## In₂Pb (P6/mmm)
DFT (r2SCAN) results
calculated band gap E_g: 0.00 eV

## Li₂SO₄·H₂O (P2₁)
hybrid DFT (HSE06) results
calculated band gap E_g: 7.82 eV

## SrCu₂ (I4₁/amd)
DFT (r2SCAN) results
calculated band gap E_g: 0.00 eV

## B2P2O7F2 (P21212)
hybrid DFT (HSE06) results
calculated band gap E_g: 7.99 eV